Calculated properties

Formula; Space group; Theory; Cell volume per atom [Å3/atom]
Be2HfRu; Cmcm, No. 63; DFT (r2SCAN); 12.8